Computed values

formula, case, theory, remark, "E_TS(covered) − E_TS(clean), both relative to the gas phase [eV]"
CH3OH* → CH3O* + H* on EtCp-precovered Mo(110) (2.3 EtCp/nm²), supercell area of 1.75 nm², RPBE//rev-vdW-DF2, it binds differently on the clean surface; the clean surface's cell may differ in width, 0.78
HCOOH* → COOH* + H* on Ru(10-15) at a TMM precoverage of 2.2 nm⁻², "1.35 nm² cell, tmm: trimethylenemethane", RPBE//rev-vdW-DF2, "the layer has a lower arrangement that the search missed; the barrier may be too high, as the path starts above the reactants' lowest state; counts from the reactant's rearranged layer; the top may be too high, as its layer is in a higher form than the reactant's; the search may have missed a lower arrangement of the layer; the clean surface's value is doubtful", 0.47
CH3CH2OH* + F* → CH3CH2O* + HF* on Rh(111) (9.9 F/nm² precoverage), supercell area of 1.01 nm², RPBE//rev-vdW-DF2, it binds differently on the clean surface, 0.74